r²SCAN predicts that tetragonal CsSnBr3 has a volume of 39 Å3/atom.
AM05 predicts that S_Se in Au3VSe4 (P-43m, cubic) (1 out of 16) (remark: doubtful: it includes the strain energy of another functional's geometry) has a substitution energy E_sub of -0.3 eV.
HSE06 predicts that the (010) surface of Zr2CoSi (Pmc21) (5.3 Å film) (remark: doubtful: it includes the strain energy of another functional's geometry) has a surface energy γ of 2.3 J m-2.
r2SCAN+SOC gives neutral V_C in Zr4GaGeC2 (P-6m2, hexagonal) (32-atom host supercell) a density of states within about 0.4 eV of the Fermi energy of 0.404 states/eV per atom.
r²SCAN predicts that Ti2GaC (R-3m) has a lattice constant a of 3.068 angstrom and a c-axis length of 20.01 angstrom.
r2SCAN+D4 gives Hg3Zn12S3As2Se10 (Cm, monoclinic) (widely separated impurity pair) (remark: doubtful: the reference from which the result counts may be unsound) a defect–defect interaction energy (negative if attractive) of -0.307 eV.
optPBE-vdW gives the (100) Pd3In2As surface (Cmc21, orthorhombic) (11.6 Å thick layer) (remark: doubtful: it includes the strain energy of another functional's geometry) a surface energy γ of 1.0 J m-2.
HSE06 gives O substituting for N (next to 6 Ti) in HfTi2N3 (P4/nmm) (1 in 24) a density of states within about 0.4 eV of the Fermi energy of 0.307 states/eV per atom.
r2SCAN+SOC predicts that the (110) surface of SnGe3 (Pmm2) (10.6 Å film, hydrogen-capped) (remark: doubtful: it includes the strain energy of another functional's geometry) has a γ (relative to bulk and molecular H2) of 0.443 J m-2.
rev-vdW-DF2 gives S_Se in a sheet of MgPSe3 (1 out of 24) a calculated widest band gap in the vicinity of the Fermi level of 2.150 eV and a calculated highest occupied to lowest unoccupied eigenvalue gap of 2.150 eV.
WC gives MnB3 (C2/m, monoclinic) a magnetic moment per atom of 0.2 Bohr magnetons per atom.
r²SCAN predicts that Hf4CN2 (P1, triclinic) has a density of states within about 0.4 eV of the Fermi energy of 0.278 states/eV per atom.
r2SCAN+SOC gives neutral V_Pd (site 4 of 4) in Hf2ZrPd9 (P4/mmm, tetragonal) (24-atom cell, chemical potentials of the pure elements) (remark: doubtful: it includes the strain energy of another functional's geometry) an energy of formation of 2.3 eV.
LDA predicts that NbCr2Mn3Ru6 (C2/m, monoclinic) (remark: doubtful: it includes the strain energy of another functional's geometry) has a ΔH_mix relative to NbMnRu2 (P4/mmm) and CrMnRu2 (P4/mmm) of 17.37 meV per atom.
SevenNet-0 (machine-learned potential) predicts that Ag2GeTe3 (Cc) has a VRH shear modulus G of 6.01 GPa, an E_VRH of 17.08 GPa, a νH of 0.420, a longitudinal wave speed cL in a polycrystal of 2.764 km/s, a polycrystalline transverse sound velocity of 1.024 km/s and an elastic-constant Debye temperature TD of 108.6 K.
r2SCAN+D3(BJ) predicts that a two-dimensional crystal of Li2ThBr6 (P-31m, trigonal) (1L) has a formation energy per atom of -2.0 eV atom⁻¹.
vdW-DF3-opt1 predicts that Bi_W in NbW2MoS8 (Imm2, orthorhombic) (1 out of 4) (remark: doubtful: it includes the strain energy of another functional's geometry) has a substitution energy E_sub of 5.6 eV.
r²SCAN gives neutral V_Ni (next to 4 Cu and 8 Ni) in Ni3Cu (Cmmm, orthorhombic) (32-atom host supercell, Ni-rich regime) (remark: doubtful) an energy of formation of 1.4 eV.
r2SCAN+SOC gives In_Nb (7-fold site) in Nb3B4 (C2/m, monoclinic) (1 out of 15) (remark: doubtful: it includes the strain energy of another functional's geometry) a substitution energy E_sub of 4.0 eV.
LDA gives neutral V_Tl in CaTl3 (Pm-3m, cubic) (32-atom host supercell, Ca-rich regime) (remark: doubtful: it includes the strain energy of another functional's geometry) an energy of formation of 0.5 eV.
LDA predicts that neutral V_Ni (site 2 of 2) in CoPtNi6 (P-6m2, hexagonal) (24-atom host supercell) has a density of states within about 0.4 eV of the Fermi energy of 1.525 states/eV per atom, a spin polarization near the Fermi level of -62.76 %, a M_tot per cell of 17.21 μ_B and a maximum site-projected spin moment of 1.824 μ_B.
HSE06 predicts that Pd substituting for Ta in Ta2O5 (Cmmm) (8.33% Pd) has a calculated highest occupied to lowest unoccupied eigenvalue gap of 0.211 eV, a M_tot per cell of 1 μ_B and a maximum site-projected spin moment of 0.361 μ_B.
HSE06 gives the (11-20) LuSF surface (R-3m, rhombohedral) (5.8 Å thick layer) a calculated Eg^dir of 3.423 eV.
LDA predicts that neutral V_Tl in Tl2SeBr6 (I4/m, tetragonal) (36-atom host supercell) has a calculated widest band gap in the vicinity of the Fermi level of 1.592 eV and a calculated highest occupied to lowest unoccupied eigenvalue gap of 0.000 eV.